DFT results

BEEF-vdW gives the (0001) surface of CoAl3 (P63/mmc) (3.7 Å film) a density of states within about 0.2 eV of the Fermi level of 0.857 states/eV per atom, a spin polarisation near the Fermi level of 62.37 % and a largest spin moment on one atom of 0.449 μB.

optB88-vdW gives Nb8In(110) (I4/mmm) (6.9 Å thin film) a density of states within about 0.2 eV of the Fermi level of 1.408 states/eV per atom.

DFT-PBEsol predicts that a (110) film of TiCo2Si (about 8 Å thick, with Ni for the outermost Co) has a density of states within about 0.2 eV of the Fermi level of 0.759 states/eV per atom and a spin polarisation near the Fermi level of 13.18 %.

DFT (LDA) gives MoPt2(001) (Immm) (16.5 Å thin film) a density of states within about 0.2 eV of the Fermi level of 0.764 states/eV per atom.

DFT-PBEsol predicts that Ni3Cu4(001) (C2/m) (10.4 Å thin film) has a density of states within about 0.2 eV of the Fermi level of 1.034 states/eV per atom, a spin polarisation near the Fermi level of -32.99 % and a largest spin moment on one atom of 0.348 μB.

WC gives FeNi2(110) (I4/mmm) (3.5 Å thin film) a density of states within about 0.2 eV of the Fermi level of 1.096 states/eV per atom, a spin polarisation near the Fermi level of -65.02 % and a largest spin moment on one atom of 3.055 μB.

DFT-PBEsol predicts that a slab model of the (10-10) surface of RuZn2Si (thickness ≈ 10 Å, indices referred to the ordered cell, Rh substituted for the outermost Ru) (remark: doubtful) has a density of states within about 0.2 eV of the Fermi level of 0.329 states/eV per atom.

r2SCAN+SOC predicts that Ti3MoCu2(101) (P4/mmm) (11.8 Å thin film) has a density of states within about 0.2 eV of the Fermi level of 1.186 states/eV per atom.

DFT (r2SCAN) gives YScAuAg(110) (F-43m) (7.4 Å thin film) a density of states within about 0.2 eV of the Fermi level of 0.891 states/eV per atom.

HSE12s gives TaAu4(110) (I4/mmm) (4.1 Å thin film) (remark: doubtful) a density of states within about 0.2 eV of the Fermi level of 0.547 states/eV per atom.

DFT-PBEsol predicts that NiAu5Cu6(010) (Cmmm) (5.8 Å thin film) (remark: doubtful) has a density of states within about 0.2 eV of the Fermi level of 0.409 states/eV per atom.

TASK gives Sr2CaMg3 (P4/mmm) a density of states within about 0.2 eV of the Fermi level of 0.782 states/eV per atom.

PBEsol+SOC gives a slab model of the (10-10) surface of La2Pd6Al (thickness ≈ 10 Å, indices referred to the ordered cell, Ce substituted for the outermost La) a density of states within about 0.2 eV of the Fermi level of 1.395 states/eV per atom, a largest spin moment on one atom of 0.746 μB and a largest orbital moment on one atom, in size of 0.971 μB.

DFT (LDA) predicts that the (110) surface of InNiSb (F-43m) (6.6 Å film) has a density of states within about 0.2 eV of the Fermi level of 0.653 states/eV per atom.

hybrid DFT (HSE06) gives the (11-20) surface of PdNi3GeSi (P3m1) (5.9 Å film) a density of states within about 0.2 eV of the Fermi level of 0.463 states/eV per atom.

DFT (LDA) gives a sheet of MnGeSe4 (P2/m) (1 layer) a density of states within about 0.2 eV of the Fermi level of 0.312 states/eV per atom, a spin polarisation near the Fermi level of -23.78 % and a largest spin moment on one atom of 2.670 μB.

DFT-PBEsol predicts that HfAuAl (P-62m) has a density of states within about 0.2 eV of the Fermi level of 0.354 states/eV per atom, a shear modulus (Hill average) of 70.31 GPa, a Young's modulus (Hill average) of 182.8 GPa, an elastic constant C11 of 230.5 GPa, an elastic constant C12 of 94.57 GPa and an elastic constant C13 of 126.4 GPa.

hybrid DFT (HSE06) gives the (110) surface of AgAu3Sn (C2/c) (9.1 Å film) a density of states within about 0.2 eV of the Fermi level of 0.226 states/eV per atom.

mBEEF gives Ru2Ni (Cmcm) a density of states within about 0.2 eV of the Fermi level of 1.097 states/eV per atom.

hybrid DFT (HSE06) gives Heusler VNi2Al(110) (6.1 Å thin film) a density of states within about 0.2 eV of the Fermi level of 0.598 states/eV per atom.

DFT (r2SCAN) gives MgAg8In2(100) (C2/m) (7.2 Å thin film) (remark: doubtful) a density of states within about 0.2 eV of the Fermi level of 0.303 states/eV per atom.

DFT (r2SCAN) predicts that a slab model of the (010) surface of CN (around 11 angstroms thick, outermost carbon swapped out for germanium) has a density of states within about 0.2 eV of the Fermi level of 0.161 states/eV per atom.

r2SCAN+D4 gives SrAg5In(100) (I-4m2) (3.6 Å thin film) (remark: doubtful) a density of states within about 0.2 eV of the Fermi level of 0.451 states/eV per atom.

DFT (LDA) gives Ca6PdBi2 (P-62m) a density of states within about 0.2 eV of the Fermi level of 0.742 states/eV per atom.

mBEEF predicts that Sc3S2 (R-3c) has a density of states within about 0.2 eV of the Fermi level of 0.697 states/eV per atom.

vdW-DF-cx predicts that CaAuIn2 (Cmcm) (remark: doubtful) has a density of states within about 0.2 eV of the Fermi level of 0.326 states/eV per atom.

DFT-PBEsol gives Au3Zn(11-20) (P-6m2) (5.8 Å thin film) (remark: doubtful) a density of states within about 0.2 eV of the Fermi level of 0.442 states/eV per atom.

HSE06+D3(BJ) predicts that a two-dimensional crystal of Ta2CSb2 (R-3m) (2L) has a density of states within about 0.2 eV of the Fermi level of 0.322 states/eV per atom.

DFT (LDA) predicts that SrTiIr(100) (P4/nmm) (6.4 Å thin film) has a density of states within about 0.2 eV of the Fermi level of 1.254 states/eV per atom.

OFR2 gives FrAgF5(100) (C2/m) (13.3 Å thin film) a density of states within about 0.2 eV of the Fermi level of 0.075 states/eV per atom.

DFT (r2SCAN) gives SrHfSb2(11-20) (R-3m) (6.3 Å thin film) a density of states within about 0.2 eV of the Fermi level of 0.839 states/eV per atom.

DFT (r2SCAN) gives NpRh2Ge2(100) (I4/mmm) (4.0 Å thin film) a density of states within about 0.2 eV of the Fermi level of 0.751 states/eV per atom and a spin polarisation near the Fermi level of 26.82 %.